DFT results

CoSi [P213], randomly placed C atoms on Si sites, 3.1 per 100 lattice sites, or 6% of the Si sites by GGA-PBEsol => d$_{min}$(C–C) 2.71 Å, minimum C–Si nearest-neighbor distance 2.32 Å, minimum C–Co nearest-neighbor distance 1.86 Å, d$_{min}$(Si–Si) 2.61 Å, minimum Si–Co nearest-neighbor distance 2.20 Å, d$_{min}$(Co–Co) 2.36 Å
tungsten disilicide (WSi$_2$) [I4/mmm], randomly placed interstitial C atoms, defect-to-lattice-site ratio 5.8:100 by GGA-PBEsol (remark: the interstitials may not be on their most stable site) => d$_{min}$(C–C) 2.67 Å, minimum C–W nearest-neighbor distance 2.00 Å, minimum C–Si nearest-neighbor distance 1.82 Å, d$_{min}$(W–W) 2.98 Å, minimum W–Si nearest-neighbor distance 2.45 Å, d$_{min}$(Si–Si) 2.44 Å